Calculated properties

rhombohedral Ga5N4As in R3m by PET-OMat-S (machine-learned potential) → bulk modulus B 124 GPa